## Cu(111) (clean surface), bis(2,4-dimethylpentadienyl)ruthenium adsorbed on a full inhibitor layer of butanethiol (bound by BuSH → C4H9S* + ½ H2; 6.1 per nm²), less one molecule per cell,, surface cell area 1.48 nm²
r2SCAN+rVV10 results
shortest H···H distance between the molecule and an inhibitor: 2.21 Å
h(Ru) of the precursor above the uppermost heavy atom of the unperturbed layer: 2.8 Å
net Bader charge of the adsorbed molecule: 0.02 e